First-principles data

AlBAs2 (P-4m2); PBE; isotropic shear modulus μ (Hill approximation): 61.26 GPa; E_Hill: 149.4 GPa; elastic constant C11: 175.7 GPa; elastic constant C12: 24.13 GPa; elastic constant C13: 56.29 GPa
Na2TaNbO6 (R3, #146); PBE; isotropic shear modulus μ (Hill approximation): 38.33 GPa; E_Hill: 98.86 GPa; elastic constant C11: 199.3 GPa; elastic constant C12: 95.49 GPa; elastic constant C13: 26.13 GPa
PtCoNi2B2 (Fmm2, #42); MACE-MPA-0 (machine-learned potential); isotropic shear modulus μ (Hill approximation): 63.39 GPa; E_Hill: 175.8 GPa; Hill-averaged Poisson ratio: 0.387; longitudinal sound velocity v_l (polycrystalline): 5.544 km s⁻¹; isotropic aggregate V_S: 2.381 km s⁻¹; elastic-constant Debye temperature T_D: 375.2 K
Pb3CdSeTe3 (Pmmm); PET-OMat-S (machine-learned potential); isotropic shear modulus μ (Hill approximation): 19.17 GPa; E_Hill: 49.74 GPa; Hill-averaged Poisson ratio: 0.298; longitudinal sound velocity v_l (polycrystalline): 2.947 km s⁻¹; isotropic aggregate V_S: 1.582 km s⁻¹; elastic-constant Debye temperature T_D: 164.9 K
Y4AlN5 (C2/m); MACE-MPA-0 (machine-learned potential); isotropic shear modulus μ (Hill approximation): 94.74 GPa; E_Hill: 238.2 GPa; Hill-averaged Poisson ratio: 0.257; longitudinal sound velocity v_l (polycrystalline): 7.249 km s⁻¹; isotropic aggregate V_S: 4.145 km s⁻¹; elastic-constant Debye temperature T_D: 574.0 K
Au8O3S (P-42m, #111); MACE-MPA-0 (machine-learned potential); isotropic shear modulus μ (Hill approximation): 5.24 GPa; E_Hill: 15.37 GPa; elastic constant C11: 83.28 GPa; elastic constant C12: 73.35 GPa; elastic constant C13: 71.53 GPa; elastic constant C33: 80.51 GPa
Ta2ZrSi6 (C222, #21); MACE-MPA-0 (machine-learned potential); isotropic shear modulus μ (Hill approximation): 128.2 GPa; E_Hill: 319.2 GPa
TaSiC2 (P63mc, #186); MACE-MPA-0 (machine-learned potential); isotropic shear modulus μ (Hill approximation): 49.43 GPa; E_Hill: 134.8 GPa; elastic constant C11: 244.8 GPa; elastic constant C12: 108.2 GPa; elastic constant C13: 139.3 GPa; elastic constant C33: 225.2 GPa
Pt5Te4 (P21/c, #14); PET-OMAD-S (machine-learned potential); isotropic shear modulus μ (Hill approximation): 34.86 GPa; E_Hill: 95.80 GPa; Hill-averaged Poisson ratio: 0.374; longitudinal sound velocity v_l (polycrystalline): 3.687 km s⁻¹; isotropic aggregate V_S: 1.653 km s⁻¹; elastic-constant Debye temperature T_D: 199.7 K
BaSrHfRuO6 (F-43m, #216); MACE-MPA-0 (machine-learned potential); isotropic shear modulus μ (Hill approximation): 80.32 GPa; E_Hill: 207.7 GPa; elastic constant C11: 296.6 GPa; elastic constant C12: 102.3 GPa; elastic constant C44: 70.70 GPa; Hill-averaged Poisson ratio: 0.293
Mg5S3Se2 (Cm, #8); PET-OMat-S (machine-learned potential); isotropic shear modulus μ (Hill approximation): 17.32 GPa; E_Hill: 46.58 GPa
YPb3 (Pm-3m, #221); PBEsol; isotropic shear modulus μ (Hill approximation): 12.83 GPa; E_Hill: 35.79 GPa; elastic constant C11: 63.64 GPa; elastic constant C12: 53.04 GPa; elastic constant C44: 22.86 GPa; unscreened plasma energy averaged over polarisation directions: 6.800 eV
hawleyite (cadmium monosulfide); LAK; isotropic shear modulus μ (Hill approximation): 14.17 GPa; E_Hill: 39.32 GPa; elastic constant C11: 68.56 GPa; elastic constant C12: 52.88 GPa; elastic constant C44: 21.05 GPa; vs measured: CdS (P63mc): shear modulus = 15 GPa; CdS (hexagonal, P63mc): Young's modulus = 42 GPa (polycrystal, 293 K)
HgAlInTe2Se2 (C2, #5); SevenNet-l3i5 (machine-learned potential); isotropic shear modulus μ (Hill approximation): 13.36 GPa; E_Hill: 34.08 GPa; Hill-averaged Poisson ratio: 0.275; longitudinal sound velocity v_l (polycrystalline): 2.778 km s⁻¹; isotropic aggregate V_S: 1.547 km s⁻¹; elastic-constant Debye temperature T_D: 161.4 K
Ta5NbN3 (Cm, #8); MACE-MPA-0 (machine-learned potential); isotropic shear modulus μ (Hill approximation): 104.2 GPa; E_Hill: 280.0 GPa; Hill-averaged Poisson ratio: 0.344; longitudinal sound velocity v_l (polycrystalline): 5.570 km s⁻¹; isotropic aggregate V_S: 2.718 km s⁻¹; elastic-constant Debye temperature T_D: 380.8 K
delta-H4NBr; LDA; isotropic shear modulus μ (Hill approximation): 15.37 GPa; E_Hill: 39.46 GPa; elastic constant C11: 49.40 GPa; elastic constant C12: 20.96 GPa; elastic constant C44: 16.18 GPa